Simulation summary

With SevenNet-l3i5 (machine-learned potential), we obtain for monoclinic FeCo$_{4}$Ge (C2/m) a volume per atom of 11.4 A^3/atom.
Calculations on a neutral Al vacancy (site 4 of 4) in InGaAl4Sb6 (P1) (24-atom cell) with hybrid DFT (HSE06) yield a calculated largest energy gap near the Fermi level of 0.721 eV and a calculated energy gap between occupied and unoccupied states of 0.000 eV.
Calculations on Mg substituting for In (MgIn) in cubic Ta$_{3}$In (Pm$\bar{3}$n) (1 in every 8 substituted) with DFT (PBEsol) yield an energy of substitution of 0.94 eV.
With rev-vdW-DF2, we obtain for Ge substituting for Ga (GeGa) in trigonal Ti$_{2}$Ru$_{3}$Ga (P$\bar{3}$m1) (1 in every 6 substituted) a N(E) within ~0.4 eV of E$_{F}$ of 0.515 states/eV per atom.
Calculations on orthorhombic Hf$_{4}$NbMoC$_{6}$ (Amm2) with HISS+SOC yield a calculated band gap of 0.00 eV.
With r2SCAN+rVV10, we obtain for Rh substituting for Co in LaCoC2 (Amm2) (1 in 8) an energy of substitution of -0.38 eV.
Calculations on CaMn7O12 (Im-3) with DFT (PBEsol) (remark: not the ground state) yield a N(E) within ~0.4 eV of E$_{F}$ of 0.365 states/eV per atom, a spin polarization P close to the Fermi level of -3.51 % and a maximum site-projected spin moment of 3.409 Bohr magnetons.
With DFT (r2SCAN), we obtain for a (001)-oriented surface of monoclinic InGaTe$_{3}$ (P2$_{1}$/c) (d$_{slab}$ = 22.1 Å) an ionization potential of 5.32 eV.